At the PBEsol on r²SCAN+rVV10 geometries level, the short-circuited Ru(0001)/Pca2_1-Hf₀.₅Zr₀.₅O₂(111)/Ru(0001) heterostructure (6 cation planes thick, ordered alloy, hcp Ru strained to fit the film, abrupt single-domain model, polarization counted from cubic fluorite, with 1/2 O removed and 1/2 F added for each outermost cation at its top interface, polarized away from the top interface) (remark: not checked against measurements) shows a through-thickness electric field in the film (positive along P, negative against it) of 2.8 MV/cm. At the r²SCAN+rVV10 level, a short-circuited capacitor of orthorhombic Pca2_1 Hf₀.₅Zr₀.₅O₂(001) with NbN(001) electrodes (thickness: 8 cation planes, alloy: ordered, electrodes: NbN (B1) strained to the film, model: abrupt single-domain, P reference: cubic fluorite) (remark: not checked against measurements; the electrode is strained by up to 6.6%; the film became distorted at an interface) shows a through-thickness electric field in the film (positive along P, negative against it) of -4.5 MV/cm. According to TASK on r²SCAN+rVV10 geometries, the short-circuited Mo(110)/Pca2_1-ZrO₂(001)/Mo(110) heterostructure (abrupt single-domain model, 6 cation planes across the film, bcc Mo lattice-matched to the film by strain, cubic fluorite as the polarization reference) (remark: not checked against measurements; the film is so thin that its interfaces distort its middle) has a through-thickness electric field in the film (positive along P, negative against it) of -0.8 MV/cm. At the RPBE on r²SCAN+rVV10 geometries level, a zero-bias junction of FE Hf₀.₅Zr₀.₅O₂(001) (Pca2_1) with Ti-terminated TiN(111) on both sides (ordered-alloy film of 8 cation layers, rocksalt TiN strained to the film lattice, monodomain with sharp interfaces, P relative to cubic fluorite, 1/2 N added per outermost cation at the top interface, P directed away from the top electrode) (remark: not checked against measurements; the film became distorted at an interface) shows a through-thickness electric field in the film (positive along P, negative against it) of -3.4 MV/cm. At the r²SCAN+rVV10 level, a polar o-phase (Pca21) Hf₀.₅Zr₀.₅O₂ (001) layer between two grounded Si-terminated CoSi₂ (001) contacts (8 cation planes thick, ordered alloy, fluorite-type CoSi2 strained to fit the film, abrupt single-domain model, polarization counted from cubic fluorite, with 1 O removed for each outermost cation at its top interface, polarized toward the top interface) (remark: not checked against measurements; the electrode is strained by up to 5.1%) shows a through-thickness electric field in the film (positive along P, negative against it) of -5.2 MV/cm. According to r²SCAN+rVV10, a wurtzite-structured Ga₀.₆₇Sc₀.₃₃N(0001) thin film with nitrogen-terminated MoN(0001) top and bottom electrodes shorted together (MoN of NiAs structure type constrained to the film's in-plane cell, ordered alloy 8 cationic layers thick with minority cations along zigzag chains, one domain, sharp interfaces) (remark: not checked against measurements; an electrode reconstructed) has a through-thickness electric field in the film (positive along P, negative against it) of -1.3 MV/cm. According to RPBE on r²SCAN+rVV10 geometries, a shorted capacitor of polar (Pca21) Hf0.5Zr0.5O2 (001) on W(110) and under Mo(110) (8 cation planes thick, ordered alloy, bcc W and bcc Mo strained to fit the film, abrupt single-domain model, polarization counted from cubic fluorite, polarized away from the top interface) (remark: not checked against measurements; sensitive to the k-mesh) has a through-thickness electric field in the film (positive along P, negative against it) of 1.1 MV/cm. At the RPBE on r²SCAN+rVV10 geometries level, a wurtzite-phase Al₀.₆₇Sc₀.₃₃N(0001) layer between two platinum (110) contacts held at the same potential (8 cation layers thick, ordered alloy with minority cations in zigzag chains, fcc Pt strained to match the film, abrupt interfaces, single domain) (remark: not checked against measurements; the electrode is strained by up to 6.5%) shows a through-thickness electric field in the film (positive along P, negative against it) of -0.9 MV/cm. At the RPBE on r²SCAN+rVV10 geometries level, an MFM capacitor at 0 V (ferroelectric: tetragonal P4mm BaTiO₃ (001), both electrodes: Rh (001)) (17 cation planes thick, ending in BaO, fcc Rh strained to fit the film, abrupt single-domain model) (remark: not checked against measurements; a band edge may be pinned at the Fermi level) shows a through-thickness electric field in the film (positive along P, negative against it) of 1.0 MV/cm. According to r²SCAN+rVV10, a shorted thin-film capacitor of wurtzite-structured Ga₀.₆₇Sc₀.₃₃N(0001) with Ta-terminated TaN(111) as top and bottom electrodes (t = 8 cation layers, cation-ordered alloy (minority species in zigzag chains), TaN (B1) strained to lattice-match the film, monodomain state) (remark: not checked against measurements; the electrode is strained by up to 6.5%; an interface reacted) has a through-thickness electric field in the film (positive along P, negative against it) of -3.9 MV/cm. At the RPBE on r²SCAN+rVV10 geometries level, an MFM capacitor at 0 V (ferroelectric: tetragonal P4mm KNbO₃ (001), both electrodes: Ag (001)) (16 cation planes thick, ending in NbO2 below and KO above, fcc Ag strained to fit the film, abrupt single-domain model, polarized toward the top interface) (remark: not checked against measurements; sensitive to the k-mesh; carriers spilled into the film in r2SCAN+rVV10, so barriers and fields reflect a pinned band edge, not the interface) shows a through-thickness electric field in the film (positive along P, negative against it) of 3.7 MV/cm. At the PBEsol on r²SCAN+rVV10 geometries level, the short-circuited Mo(110)/Pca2_1-Hf₀.₅Zr₀.₅O₂(001)/Mo(110) heterostructure (8 cation layers, chemically ordered alloy, body-centered cubic Mo strained into lattice match with the film, sharp-interface monodomain model, P relative to Fm-3m fluorite, top-interface O excess of 1/6 per terminating cation, polarized from top to bottom) (remark: not checked against measurements) shows a through-thickness electric field in the film (positive along P, negative against it) of 0.4 MV/cm. According to RPBE on r²SCAN+rVV10 geometries, a wurtzite-phase AlN(0001) layer between two tantalum (111) contacts held at the same potential (8 cation monolayers, single-domain state, abrupt contacts to body-centred cubic Ta strained onto the film) (remark: not checked against measurements; an electrode reconstructed) has a through-thickness electric field in the film (positive along P, negative against it) of 0.5 MV/cm. According to PBEsol in Quantum ESPRESSO on r²SCAN+rVV10 geometries, a capacitor stack at 0 V (film: wurtzite AlN (0001), both electrodes: Hf (0001)) (8 cation planes thick, hcp Hf strained to fit the film, single domain) (remark: not checked against measurements; an interface reacted) has a through-thickness electric field in the film (positive along P, negative against it) of 2.3 MV/cm. According to LDA on r²SCAN+rVV10 geometries, tetragonal-phase (P4mm) BaTiO₃(001) with SrO-terminated SrMoO₃(001) top and bottom contacts shorted together (17 cation planes with TiO₂ outermost, SrMoO₃ (Pm-3m perovskite) strained to the film's in-plane cell, sharp-interface monodomain model) (remark: not checked against measurements; carriers spilled into the film in r2SCAN+rVV10, so barriers and fields reflect a pinned band edge, not the interface) has a through-thickness electric field in the film (positive along P, negative against it) of -1.3 MV/cm. According to r²SCAN+rVV10, a shorted capacitor of polar (Pca21) ZrO2 (001) between B-ended ZrB2(0001) electrodes (8 cation planes thick, AlB2-type ZrB2 strained to fit the film, abrupt single-domain model, polarization counted from cubic fluorite) (remark: not checked against measurements) has a through-thickness electric field in the film (positive along P, negative against it) of 0.8 MV/cm.